crystal; symmetry; functional; SrCa3Ge2–SrCa3Si2 mixing energy (Pmc21 endmembers as reference) [meV/atom]
monoclinic ordered Sr0.5Ca1.5Si0.25Ge0.75; Pm; HSE06 hybrid DFT; 0.336